First-principles data

HfNi2P2 (I4/mmm, no. 139) by r2SCAN => volume per atom 12.7 Å³/atom
CsLaSSe (R3m, no. 160) by r2SCANh => volume per atom 34.6 Å³/atom
Ba2ClGaO3 (P4/nmm, no. 129) by PBEsol => volume per atom 17.3 Å³/atom
TiAl (titanium monoaluminide) (Pmma, no. 51) by PBEsol => volume per atom 15.8 Å³/atom